Simulation summary

| Crystal | Symmetry | Case | Method | Remark | Result |
|---|---|---|---|---|---|
| CO adlayer on the Ru(10-15) surface | - | surface cell area 1.35 nm² | rev-vdW-DF2 | the surface itself rearranges | work function at an adsorbate density of 16.2 nm⁻² 6.45 eV; Δq_Bader per adsorbate (mean, negative for electron gain) at 16.2 nm⁻² -0.31 e |
| tetragonal niobium phosphide | I41md | free-standing (100) nanofilm (thickness 0.5 nm), 3-layer slab | r²SCAN | this method missed its lab check on elements' work functions; magnetic here, unlike the bulk, perhaps spuriously | WF 4.68 eV |
| hexagonal niobium disilicide | P6222 | (0001) SF, rigid-body shift (1/6)[2-1-10] | RPBE on r2SCAN geometries | the same calculation in r2SCAN missed its lab check | fault energy per unit area 384 mJ/m² |
| amorphous HfO2 with 6.7 OH/nm² | - | butylphosphonic acid adsorbed, 1.19 nm² supercell | transition-state theory on optB88-vdW//r2SCAN+rVV10 | not checked against measurements; one patch of a glass that a learned potential made | Arrhenius E_a for molecular desorption at 250 °C 2.15 eV; lg(k_des/s⁻¹), molecular desorption, T = 150 °C -4.8; lg(k_des/s⁻¹), molecular desorption, T = 250 °C 0.1; lg(k_des/s⁻¹), molecular desorption, T = 350 °C 3.4; lg(k_des/s⁻¹), molecular desorption, T = 450 °C 5.8 |
| Zr at the [1-10] Σ11 (332) symmetric tilt grain boundary in bcc Mo | - | one impurity atom per 0.93 nm² | GGA-PBEsol | only its sign in r2SCAN was checked against measurements | Rice-Wang ΔW_sep per solute, most favorable free-surface site on either side of the fracture (< 0 embrittling) -0.49 eV |
| gaseous OsO2Cl | - | name: chlorodioxoosmium | binary-encounter-Bethe (BEB) theory on Hartree-Fock orbitals with an ωB97M-V threshold | not checked against measurements; Hartree-Fock's electronic state may differ from DFT's | Maxwellian-averaged ionization rate coefficient at an electron temperature of 2 eV 9.9e-17 m³/s; Maxwellian-averaged ionization rate coefficient at an electron temperature of 3 eV 1e-15 m³/s; Maxwellian-averaged ionization rate coefficient at an electron temperature of 5 eV 8.5e-15 m³/s; Maxwellian-averaged ionization rate coefficient at an electron temperature of 10 eV 5.3e-14 m³/s |
| alpha-quartz silica | P3221 | defect pair of B at the Si position and Ge at the Si position, charge 0, spin 1/2, about C1 symmetry, nucleus: Ge with 4 O at 1.72 to 1.77 Å, part of the defect, 1.77 Å from the atom with the most spin | DD-PBE0 on HSE06 geometries | - | ⁷³Ge quadrupolar coupling constant -11.4 MHz; N↑ − N↓ in the atom's Voronoi cell -0.006 electrons |
| SiH2I2 adsorbed on the clean Ir(111) surface | - | coverage 0.98 per nm², reacted: split into SiH (on Ir), H (on Ir) and 2 × I (on Ir), 1 Si-H and 2 I-Si bonds opened | rev-vdW-DF2 | the same calculation in r2SCAN+rVV10 missed its lab check; other products may be lower | reactive adsorption energy from the gas (negative if exothermic) -4.63 eV |
| an isolated pair of neutral Mg and Hg atoms | - | lowest electronic state found | scalar-relativistic r2SCAN | - | energy separation of the two lowest-lying electronic configurations found at an internuclear distance of 2.2 Å 0.91 eV |
| zinc-blende aluminum arsenide | - | Au interstitial defect | DD-RSH-CAM | a lower state may be missing; spin-orbit coupling matters here, and is left out; less sure for a partly filled d or f shell; a charge may not be stable; this method missed its lab check | E(+1/0) - E_VBM 1.72 eV; donor ionization energy (+1/0) 0.51 eV; acceptor ionization energy (0/-1) 1.83 eV; E_CBM - E(0/-1) 0.40 eV |
| gaseous MoCpF | - | name: (cyclopentadienyl)fluoromolybdenum | ωB97X-D3(BJ) | - | vibrational zero-point energy 2.332 eV |
| the gas-phase dissociative electron attachment e⁻ + SF5Cl → SF5 + Cl⁻ | - | - | CCSD(T)//ωB97X-D3(BJ) | not checked against measurements | reaction threshold energy from thermochemistry at 0 K -1.00 eV |
| the gas-phase dissociative electron attachment e⁻ + TaF5(SMe2) → TaF4(SMe2)⁻ (as loosely held pieces) + F | - | - | PBE0-D3(BJ)//ωB97X-D3(BJ) | not checked against measurements | reaction threshold energy from thermochemistry at 0 K 4.81 eV |
| *NH3 + *I → *NH2 + *HI on Rh(111) | - | - | RPBE//rev-vdW-DF2 | not checked against measurements | energy of reaction with all species adsorbed separately 2.13 eV |
| Si dangling bond back-bonded to three Si atoms near the Al2O3/Si(001) interface | - | 0.9 Å beneath the top (001) surface of Si in contact with Al2O3, interface 1 | HISS | one site in one model; the same calculation in HSE06 failed its lab check | U_eff (q = 0) 0.70 eV |
| wurtzite Al0.67Sc0.33N alloyed with B at 8.33% of the cation sites | - | (0001) film, equibiaxial strain +2%, one SQS realization, cell contents Al28Sc16B4N48 | HSE06 on r2SCAN+rVV10 geometries | this method missed its lab check | calculated energy band gap (counting any defect levels) 3.44 eV |